tetragonal Ge2SiN4 (I-42d), biaxial ε∥ = -1%, (001) plane | MACE-MPA-0 (machine-learned potential) | mean atomic volume 11.0 A^3/atom